Simulation summary

[r²SCAN] orthorhombic zinc tin nitride (Pna21), temperature: 300, grain: 20: largest principal value of the r2SCAN BTE lattice thermal conductivity tensor at 300 K = 46.73 W/mK, lattice contribution to the thermal conductivity at 300 K (directional average, single isotope per element, r2SCAN + BTE) = 53.38 W/mK, τ_4ph⁻¹/τ_tot⁻¹ for heat-carrying modes (r2SCAN-BTE, T = 300 K) = 6.0 %, phonon mean free path at 50% cumulative lattice thermal conductivity at 300 K (BTE, r2SCAN) = 281.9 nm, r2SCAN phonon thermal conductivity in the a direction at 300 K from Boltzmann transport theory = 44.58 W/mK, component of the lattice thermal conductivity tensor along b at 300 K (DFT-r2SCAN, BTE) = 45.55 W/mK
[r²SCAN] Mg3Al4N6 (P-3m1), (0001) slab: surface energy = 0.66 J m⁻²
[Meep, on r2SCAN+D4] VW2B3 (Cmcm): wire-grid polarisation extinction ratio for 248 nm light = 37.9 dB, wire grid polarizer transmission (248 nm) = 43 %
[r2SCAN+U+rVV10] LuCuO3 (Pnma): ρ = 9.18 g/cm3, signed distance to the hull of all other phases (positive above) = 59 meV/atom